{"formula": "N on C's site in a stack of monoclinic HfO2(001) between Ti3AlC(001) electrodes", "case": "2.1 Å inside the electrode from interface 1, at a site bonded to 6 Ti, 7.5×10¹³ per cm²", "xc": "DFT-PBEsol", "remark": "one site in one model", "atoms-in-molecules (AIM) net charge on the nitrogen atom [e]": -1.92}